Calculated properties

At the PBEsol level, CuPt-ordered In0.5Ga0.5As (R3m) (-0.5% (0001) biaxial strain) shows a lattice constant a of 4.139 Å, a lattice constant c of 20.50 Å, a density of 5.478 g/cm³, a mean distance to the nearest neighbour of 2.502 Å, a shortest distance from As to its first shell of neighbours of 2.458 Å and a longest distance from As to its first shell of neighbours of 2.629 Å.